Simulation summary

Formula & Space group & Theory & Result \\
\hline
1T-TiSeS & P3m1 & r²SCAN+rVV10 & E_exf 21.2 meV/Å^2 \\
niobium disulfide & P6₃/mmc & r²SCAN+rVV10 & E_exf 24.95 meV/Å^2 \\
Bi2OS2 & P4/nmm & r²SCAN+D4 & E_exf 33.6 meV/Å^2; exfoliation energy E_exf (dispersion term omitted) 19.4 meV/Å^2 \\
orthorhombic BiSbSe₃ & Pnma & r²SCAN+D4 & E_exf 18.6 meV/Å^2 \\
PtTe & R3̄m & r²SCAN+rVV10 & E_exf 41.3 meV/Å^2 \\
beta-arsenic telluride & R3̄m & r²SCAN+D4 & E_exf 18.4 meV/Å^2 \\
Ti2PSe2 & R-3m & r²SCAN+rVV10 & E_exf 24.5 meV/Å^2 \\
BiSb₃Te₆ & R3̄m & r²SCAN+rVV10 & E_exf 20.0 meV/Å^2; single-layer E_vac − E_VBM (E_vac − E_F for a metal) 5.227 eV; areal magnetization of an isolated monolayer 0 μB per nm²; theoretical ΔE (lowest direct gap − fundamental gap, free-standing 1L) 0.06 eV; theoretical bandgap difference ΔE_g (isolated layer minus bulk crystal) 0.61 eV \\